With r2SCAN, we obtain for BaPbGeO5 in C2/c a ΔHf of -1.92 eV atom⁻¹.
Calculations on NaSrCu in P-3m1 with r2SCAN yield a ΔHf of -0.03 eV atom⁻¹.
Calculations on BaSrO2 in R-3m with r2SCAN yield a ΔHf of -2.85 eV atom⁻¹.
Calculations on Ba8In2Ga in P-1 with PBEsol yield a ΔHf of -0.26 eV atom⁻¹.
With r²SCAN+rVV10, we obtain for SiAsSe in P-1 a ΔHf of -0.25 eV atom⁻¹.
Calculations on In2TeO6 in P321 with r2SCAN yield a ΔHf of -1.58 eV atom⁻¹.
With r²SCAN+rVV10, we obtain for AgAlSiSe4 in I-4 a ΔHf of -0.62 eV atom⁻¹.
Calculations on Ca3MgTe4 in Cmmm with r2SCAN yield a ΔHf of -1.67 eV atom⁻¹.
With HSE06+D3, we obtain for Ga2Se3 (gallium(III) selenide) in P-3m1 a ΔHf of -0.55 eV atom⁻¹. In experiments on Ga2Se3 (cubic, F-43m), the formation enthalpy is -408.8 kJ/mol (298 K).
Calculations on Gd2Zn6Ge3 in P-62m with r2SCAN yield a ΔHf of -0.44 eV atom⁻¹.
Calculations on CsBa2Cr2F11 in I4/mmm with r²SCAN+U yield a ΔHf of -3.56 eV atom⁻¹.
Calculations on MgZr6Sn in P-6m2 with r2SCAN yield a ΔHf of -0.19 eV atom⁻¹.